First-principles data

| crystal | space group | system | method | remark | result | experiment |
|---|---|---|---|---|---|---|
| full-Heusler AlMn2V | - | - | LDA | doubtful | density of states within about 0.2 eV of the Fermi energy 0.771 states/eV per atom; Fermi-surface average of vF 2.120 10⁵ m/s; spin polarization near EF -88.70 %; maximum local spin moment 1.331 μ_B | ordered moment = 1.5 μB (L21, for Mn, 298 K, neutron powder diffraction) |
| cubic Co7Hf4Ge6 | Im-3m, No. 229 | neutral Co-site vacancy (4-fold site), supercell size: 34 atoms, reference: pure elements | PET-OMat-S (machine-learned potential) | - | formation energy E_f 1.35 eV | - |
| Sn2Co | - | (101)-oriented film, roughly 8 Å in thickness, outermost Sn sites occupied by Sc | r2SCAN | - | density of states within about 0.2 eV of the Fermi energy 0.678 states/eV per atom | - |
| monoclinic ordered LaCI0.5Br0.5 | Cm, No. 8 | nanosheet, 1-layer slab | MACE-MPA-0 (machine-learned potential) | doubtful: it includes the strain energy of another functional's geometry | formation energy from the elements -1.15 eV/atom | - |